[r2SCAN meta-GGA] low-density amorphous structure of InGaZnO4 at 5.53 grams per cubic centimetre, O atom (bonded to 3 In and 1 Zn; 2.65 Å from the defect) at an O vacancy holding one H (charge +1; as H on metal; the missing O was bonded to 3 In and 1 Zn; nearest metals In at 1.8 Å, In at 2.5 Å, In at 2.8 Å, In at 2.9 Å and Zn at 3.0 Å) (remark: not checked against measurements; a learned potential made the glass; without the cell's charged background, about 0.2 eV higher per unit of positive charge; with the core hole its sign may differ): initial-state O 1s core-level binding energy shift relative to the O average in the defect-free film = 0.51 eV, initial-state O 1s core-level binding energy shift relative to the same atom in the defect-free structure = 0.27 eV